[HSE06 ΔSCF on r2SCAN+rVV10 geometries] α-quartz SiO2(0001) with a geminal silanol density of 9.7 nm⁻², C atom (in C12H31N4W; bonded to 3 H and N; C-N 1.47 Å; one of 2 alike) of reacted W(NtBu)2(NMe2)2 (turned into C12H31N4W (with H from the slab, on O)), surface concentration Γ = 0.70 nm⁻² (remark: not checked against measurements; other products may be lower): core-level C 1s binding-energy shift (relative to C bonded to 3 H and N in gaseous W(NtBu)2(NMe2)2) = 0.32 eV